Calculated properties

Calculations on the reaction O-H* + Ru(acac)2(CO)2 → O-Ru(acac)(CO)2* + Hacac (Ru(acac)2(CO)2 = bis(acetylacetonato)dicarbonylruthenium) on TiN(111), with a full layer of O in the places of the next N, and H on one O in three (1.62 nm² cell) with RPBE//r²SCAN+rVV10 (remark: not checked against measurements) yield an E(separated products) − E(separated reactants) of 0.70 eV and a reaction energy from the separated reactants to the separated products, with the surface annealed of 0.52 eV.
Calculations on the reaction MoCl5 → MoCl4* + Cl* at a full inhibitor layer of phenylphosphonic acid (bound by PhPO3H2 → PC6H6O3* + ½ H2; 2.0 per nm²) on clean molybdenum (110) surface (slab cell with a surface area of 1.54 nm²) with rev-vdW-DF2//r²SCAN+rVV10 (remark: not checked against measurements; from a constrained structure, not a true saddle; the adsorbed precursor is ionized, so this holds only at about one per cell; the inhibitors move aside, over an unknown barrier) yield an energy barrier with respect to the adsorbed state of 1.35 eV.
With transition-state theory on r²SCAN+rVV10, we obtain for the reaction OMe* + RuO4 → RuO4(OMe)* (bound by one of its O in the place of that OMe) on alpha-cristobalite SiO2(101) with 4.9 surface OCH3 sites/nm² (at a gas pressure of 10 Pa, in a 1.63 nm² simulation cell) (remark: this method missed its lab check on sticking probabilities; with estimated vibrations) a log10 of the pre-exponential factor for the reaction from the adsorbed state in s⁻¹ at 250 °C of 11.0 and a log10[k(250 °C)/s⁻¹] for the adsorbed precursor state reacting of 0.2.
With optB88-vdW//r²SCAN+rVV10, we obtain for the reaction MoCl5 → MoCl5* (between the inhibitors) at a full inhibitor layer of FC6H4NH2 (bound by FC6H4NH2 → C6H5NF* + ½ H2; 2.7 per nm²) on clean tungsten (110) surface (slab cell with a surface area of 1.48 nm²) (remark: not checked against measurements; the inhibitors move aside, over an unknown barrier; the top may be a constrained point on the way into the layer) a TS energy relative to separated reactants of 0.46 eV.
With transition-state theory on r²SCAN+rVV10, we obtain for methoxo(methyl)bis(methylcyclopentadienyl)hafnium adsorbed on bare amorphous HfO2 (1.19 nm² cell, gas at 10 Pa) (remark: crowded by its periodic images; one patch of a glass that a learned potential made; the adsorbed molecule has a nearly broken bond) a log10 of the equilibrium fractional coverage by the intact molecule at 250 °C, ignoring reactions of 0.0.
Calculations on tricarbonyl(trimethylenemethane)ruthenium adsorbed on a full inhibitor layer of butylamine (bound by BuNH2 → C4H10N* + ½ H2; 2.5 per nm²) on bare Ru(0001) (1.57 nm² cell) with transition-state theory on rev-vdW-DF2//r²SCAN+rVV10 (remark: not checked against measurements; it binds more strongly between the inhibitors; with estimated vibrations) yield a log10 of the molecular desorption rate constant in s⁻¹ at 150 °C of 12.6.
With transition-state theory on r²SCAN+rVV10, we obtain for bis(cyclopentadienyl)nickel adsorbed on H-terminated Si(100)-(2×1), one H per surface dimer atom (at a gas pressure of 10 Pa, in a 1.18 nm² simulation cell) (remark: not checked against measurements) a log10 of the equilibrium fractional coverage by the intact molecule at 250 °C, ignoring reactions of -8.1.
With transition-state theory on rev-vdW-DF2//r²SCAN+rVV10, we obtain for the reaction Hf(NMe2)4 → C8H23HfN4* + H* (by C-H scission; Hf(NMe2)4 = tetrakis(dimethylamido)hafnium) at a full inhibitor layer of acetic acid (bound by AcOH → C2H3O2* + H*; 3.2 per nm²), less one molecule per cell, on bare C54-TiSi2(001) (1.57 nm² cell, gas at 10 Pa) (remark: not checked against measurements; assumes that the H is carried off; the slab has a lower form; with estimated vibrations) a log10 of net reaction events per site per second at 150 °C, disregarding competing reactions of -4.2, a log10 of net reaction events per site per second at 250 °C, disregarding competing reactions of -2.6 and a log10 of net reaction events per site per second at 350 °C, disregarding competing reactions of -3.3.